| Compound | Space group | System | Method | Remark | net spin moment [Bohr magnetons per atom] |
|---|---|---|---|---|---|
| tetragonal Ba₂CoPtN (barium cobalt platinum nitride) | P4/mmm | in the Ca₂CoPtN lattice | WC | doubtful | 0.00 |
| rhombohedral La₂Fe₁₇ intermetallic | R3̄m | - | r2SCAN | - | 2.20 |
| tetragonal Fe₄Co₂PdNi intermetallic | P4mm | +1% axial strain in the [110] direction | PBEsol | - | 1.92 |
| trigonal Mn₂GeBr₆ | P3̄1m | P3̄1m ordering, 33% unlike pairs | HLE16 | - | 1.11 |
| TaCrAl6 | P4/mmm | - | TM | - | 0.16 |
| trigonal Ba₃Fe₂PbO₉ (barium iron lead oxide) | P3̄m1 | - | PBEsol | not the ground state | 0.49 |
| Pb4Fe3O8I | P4/mmm | at 3 GPa | AM05 | - | 0.75 |
| orthorhombic ZrCuAl intermetallic | Imma | - | HSE12s | - | 0.39 |
| tetragonal NpBr₄ (neptunium bromide) | I4₁/amd | - | PBEsol | - | 0.60 |
| Ti3CrTe6 | R-3 | - | r2SCAN+rVV10 | - | 0.59 |
| Ruddlesden-Popper Sr₃Mn₂O₇ | - | - | r2SCAN | - | 0.00 |
| rhombohedral Ag₅CoSn₂ intermetallic | R3m | - | PBEsol | - | 0.12 |